* In3AlSe6 (Cm, No. 8), Bi replacing Se (Bi_Se) (site 2 of 6), substituted fraction x = 1/18: MS-PBEl (remark: doubtful: it includes the strain energy of another functional's geometry) energy of substitution 1.6 eV
* CrCo3 (P63/mmc): GGA-PBEsol (remark: doubtful) magnetization M 0.2 Bohr magnetons per atom
* Y5HfN6 (010) surface (C2/m, No. 12), slab thickness = 15.2 Å: optB88-vdW (remark: doubtful: it includes the strain energy of another functional's geometry) specific surface energy 2.3 J/m^2
* La3RuIn, (10-10) film, about 13 Å thick (on the ordered crystal's own axes), with Sc for the outermost La: BLYP workfunction 2.2 eV
* BaLa2Co (R3m, No. 160), Ru replacing Co (Ru_Co), substituted fraction x = 1/7: HSE electronic DOS in a window of about ±0.4 eV centered on the Fermi energy 0.828 states/eV per atom
* Ga4NAsPSb (C2, No. 5): GGA-PBEsol electron effective mass 0.06 m_e
* Hg3ZnS4 (010) surface (Cm, No. 8), slab thickness = 10.1 Å: Stillinger-Weber (force field) specific surface energy 0.8 J/m^2
* PdNi2Se2 (C2/m, No. 12), neutral vacancy on the Ni sublattice (V_Ni), 40-atom supercell: r²SCAN electronic DOS in a window of about ±0.4 eV centered on the Fermi energy 0.718 states/eV per atom
* RbCdGeAs2 (110) surface (P-1, No. 2), slab thickness = 12.5 Å: PET-MAD-S 1.6 (machine-learned potential) specific surface energy 0.3 J/m^2
* Ni5InTe (P4/mmm, No. 123), I replacing Te (I_Te), substituted fraction x = 1/4: rev-vdW-DF2 electronic DOS in a window of about ±0.4 eV centered on the Fermi energy 0.693 states/eV per atom
* rock-salt GaN (Fm-3m, No. 225), Br replacing N (Br_N), substituted fraction x = 1/27: GGA-PBEsol energy of substitution 4.1 eV
* Sc2Sb2Se3Te3 (Cm, No. 8), 2D sheet, 1L nanosheet: r2SCAN+D3(BJ) cleaving energy 0.4 J/m^2
* Ti2C (I41/amd), Na substituting for Ti, 1 in 16: GGA-PBEsol energy of substitution 4.2 eV
* Cu3AsS4 (P-43m, No. 215), Pd replacing Cu (Pd_Cu), x_Pd = 8.33%: r2SCAN+SOC electronic DOS in a window of about ±0.4 eV centered on the Fermi energy 0.369 states/eV per atom
* VZn2Ga (P4/mmm, No. 123), neutral antisite Zn on the vanadium sublattice (Zn_V), supercell size: 32 atoms, reference: pure elements: r²SCAN defect formation enthalpy ΔHf 1.9 eV
* CsO (110) surface (Cmce, No. 64), slab thickness = 13.3 Å: LDA ionisation energy 1.8 eV